Computed values

When a vacancy of O at the 180° domain wall on (010) in polar orthorhombic (Pca21) HfO2 (with the tetragonal pattern kept and the polar layers in register, charge 0, defect at (0.25, 0.25, 0.25) of the non-polar parent's cell, 4-fold O site, one defect per 53 Å² of wall, wall moving with oxygen staying in its cation tetrahedron) is calculated with r²SCAN on r²SCAN+rVV10 geometries (remark: not checked against measurements), the barrier for the wall to step through the defect (easier direction) is 0.245 eV, the barrier for the wall to step through the defect (harder direction) is 0.319 eV, the highest overall climb for the wall to pass the defect (easier direction) is 0.330 eV, the highest overall climb for the wall to pass the defect (harder direction) is 0.330 eV and the barrier for the same area of wall without the defect is 0.282 eV.

We ran PBEsol on r²SCAN+rVV10 geometries on 180° domain wall on (100) in ferroelectric orthorhombic Pca2_1 HfO2 with Zr substituted for Hf at the wall (with the tetragonal pattern reversed and the polar layers in register, charge 0, defect at (0, 0, 0) of the non-polar parent's cell, one defect per 51 Å² of wall, wall moving with oxygen crossing the cation plane) (remark: not checked against measurements) and found that its barrier for the wall to step through the defect (easier direction) is 0.092 eV, its barrier for the wall to step through the defect (harder direction) is 0.110 eV, its highest overall climb for the wall to pass the defect (easier direction) is 0.132 eV, its highest overall climb for the wall to pass the defect (harder direction) is 0.136 eV and its barrier for the same area of wall without the defect is 0.103 eV.